- (110)-oriented RuFe2Ni surface in #123, 8.4 Å thin film: PBE surface energy γ 2.00 J/m²
- (10-10)-oriented 2H-GaAs surface, 6.9 Å thin film: PBE (remark: doubtful: it includes the strain energy of another functional's geometry) surface energy γ 0.48 J/m²; vs expt.: GaAs (zinc-blende, F-43m): surface energy = 0.86 J/m² ((110) face)